[DFT-LDA] Cd1 S3 Sn1 in R-3, No. 148: formation energy = -0.54 eV per atom
[SevenNet-0 (machine-learned potential)] Hf1 N2 W1 in P-6m2, No. 187: formation energy = -0.89 eV per atom
[rev-vdW-DF2] Cl8 Ge3 in P21/c, No. 14: formation energy = -0.87 eV per atom
[GGA-PBE] In3 Mg1 in P4/mmm, No. 123, relaxed from Cmmm: formation energy = -0.04 eV per atom
[r²SCAN] Cr1 Hf2 N3 in C2/c, No. 15 (remark: doubtful: it includes the strain energy of another functional's geometry): formation energy = -1.56 eV per atom
[DFT-LDA] Cd1 Cu2 Pb1 Se4 in P4mm, No. 99 (remark: doubtful: it includes the strain energy of another functional's geometry): formation energy = 0.01 eV per atom
[r²SCAN+rVV10] Co3 Cr3 Ir2 in P-6m2, No. 187: formation energy = 0.14 eV per atom
[RPBE] HfWO5 in Pmn21 (remark: doubtful: it includes the strain energy of another functional's geometry): formation energy = -2.45 eV per atom
[PBE+U] Mn4 O15 Sn5 Zr1 in Cmm2, No. 35: formation energy = -1.95 eV per atom
[WC] α2-Ti3Ga (remark: doubtful: it includes the strain energy of another functional's geometry): formation energy = -0.35 eV per atom
[SevenNet-0 (machine-learned potential)] Nb4BCTe2 in P-3m1: formation energy = -0.55 eV per atom
[DFT-LDA] Na1 S1 Sb1 Te1 in Pmm2, No. 25 (remark: doubtful: it includes the strain energy of another functional's geometry): formation energy = -0.46 eV per atom
[GGA-PBE] Sn2HfTiO6 in Fm-3m: formation energy = -2.32 eV per atom
[PBE+U] K6 Ni1 O14 V6 in R-3, No. 148: formation energy = -2.16 eV per atom
[DFT-LDA] Re1 S3 Se1 W1 in P3m1, No. 156 (remark: doubtful: it includes the strain energy of another functional's geometry): formation energy = -0.66 eV per atom
[DFT-LDA] S1 Se1 W1 in R3m, No. 160 (remark: doubtful: it includes the strain energy of another functional's geometry): formation energy = -0.80 eV per atom
[GGA-PBEsol] Ge1 Si3 Ti4 in P2/m, No. 10: formation energy = -0.59 eV per atom
[PBE+U] F4 In1 Ni1 in Pbcn, No. 60: formation energy = -2.35 eV per atom
[SevenNet-l3i5 (machine-learned potential)] Mg10ZnAs in Amm2 (remark: doubtful: it relaxed to a cell whose proportions differ from the given one's by over 8%): formation energy = -0.03 eV per atom
[r²SCAN+rVV10] C1 Nb2 Ti1 in P63/mmc, No. 194 (remark: doubtful: it includes the strain energy of another functional's geometry): formation energy = -0.36 eV per atom
[AM05] SnHfO4 in Pnc2: formation energy = -2.57 eV per atom
[GGA-PBEsol] cobalt manganite in Fd-3m, No. 227 (remark: not the ground state; doubtful): formation energy = -1.42 eV per atom
[r²SCAN] bulk Janus 3R-MoSSe (remark: doubtful: it includes the strain energy of another functional's geometry): formation energy = -0.86 eV per atom
[GGA-PBEsol] Co2 Fe1 Mn1 in P4/mmm, No. 123: formation energy = -0.01 eV per atom
[GGA-PBEsol] Se1 Te1 Zn2 in R3m, No. 160: formation energy = -0.51 eV per atom
[GGA-PBEsol] cubic lead hafnium oxide (remark: doubtful: it includes the strain energy of another functional's geometry): formation energy = -2.52 eV per atom
[GGA-PBE] H3 Li1 Pb1 in Pm-3m, No. 221: formation energy = 0.18 eV per atom
[r²SCAN+D3(BJ)] tetradymite-type Bi2SeTe2: formation energy = -0.34 eV per atom [lab value: formation enthalpy -112 kJ/mol]
[r²SCAN] Cr4 Nb1 Ta1 in F-43m, No. 216 (remark: doubtful: it includes the strain energy of another functional's geometry): formation energy = 0.12 eV per atom
[PBE+U] YCuCr3O8 in P3m1: formation energy = -2.24 eV per atom
[GGA-PBEsol] Ba2ZrSnO6 in P4/mmm: formation energy = -2.86 eV per atom
[GGA-PBE] rutile niobium(IV) oxide: formation energy = -2.51 eV per atom [lab value: formation enthalpy -797 kJ/mol (rutile type)]